Computed values

crystal	symmetry	system	theory	net spin within the atom's Voronoi cell [electrons]
wurtzite ZnO	P63mc	Mo on Zn's site, charge +3, spin 1/2, about Cs symmetry, nucleus: O with 3 Zn at 1.95 to 1.98 Å and 1 Mo at 2.16 Å, 2.16 Å from the atom with the most spin	r2SCAN on HSE06 geometries	0.018